NaMgSb (P4/nmm)
functional: LDA
remark: doubtful: it includes the strain energy of another functional's geometry
formation enthalpy: -0.5 eV per atom